| Compound | System | Method | Remark | Result |
|---|---|---|---|---|
| tungsten (110) surface with an ordered (2×1) oxygen adlayer in three-fold hollows at half-monolayer coverage | reaction Hf(NMe2)4 → Hf(NMe2)3* + NMe2* (Hf(NMe2)4 = tetrakis(dimethylamido)hafnium) at a full inhibitor layer of aniline (bound by aniline → C6H6N* + ½ H2; 3.5 per nm²), less one molecule per cell,, 1.70 nm² supercell, gas pressure 10 Pa | transition-state theory on r2SCAN+rVV10 | not checked against measurements; from a constrained structure, not a true saddle; with estimated vibrations | log10 of the pre-exponential factor for the reaction from the adsorbed state in s⁻¹ at 250 °C 8.1; common logarithm of the forward reaction rate coefficient (per second, from the adsorbed state) at 250 °C -2.6 |
| amorphous HfO<sub>2</sub> surface bearing 6.7 OH groups per nm² | reaction O-H* + ZrCp(NMe2)3 → O-Zr(C5H5)(NMe2)2* + HNMe2 (ZrCp(NMe2)3 = (cyclopentadienyl)tris(dimethylamido)zirconium) at a full inhibitor layer of (dimethylamino)trimethylsilane (bound by SiMe3(NMe2) + H* → SiC3H9* + C2H7N; 2.5 per nm²), 1.19 nm² supercell, gas pressure 10 Pa | transition-state theory on optB88-vdW//r2SCAN+rVV10 | not checked against measurements; a surface atom is drawn up, over an unknown barrier; an unconfirmed saddle; one patch of a glass that a learned potential made; other bonds change too; with estimated vibrations | log10 of the site-normalized net reaction rate in s⁻¹ at 150 °C, with competing channels neglected -17.1; log10 of the site-normalized net reaction rate in s⁻¹ at 250 °C, with competing channels neglected -14.9; log10 of the site-normalized net reaction rate in s⁻¹ at 350 °C, with competing channels neglected -13.4 |
| bare TiN(100) | reaction Ru(tmm)(CO)3 → Ru(tmm)(CO)2* + CO* (Ru(tmm)(CO)3 = tricarbonyl(trimethylenemethane)ruthenium) at a full inhibitor layer of iodoethane (bound by EtI → C2H5* + I*; 1.7 per nm²), less one molecule per cell,, 1.78 nm² cell | r2SCAN+rVV10 | not checked against measurements; an unconfirmed saddle; its electronic state is in doubt | E<sub>TS</sub> relative to the separated reactants -0.46 eV; energy barrier with respect to the adsorbed state 0.70 eV; change in transition-state energy on inhibition, inhibited minus uninhibited, most favourable site on each surface 0.31 eV |
| amorphous SiO2 with 4.1 OH per nm², carrying the product of O-H* + Ru(acac)2(CO)2 → O-Ru(acac)(CO)2* + Hacac | H2 adsorbed, 1.45 nm² supercell | rev-vdW-DF2//r2SCAN+rVV10 | not checked against measurements; one patch of a glass that a learned potential made; the precursor's own reaction is doubtful; the slab has a lower form | molecular adsorption energy (negative if bound) -0.68 eV |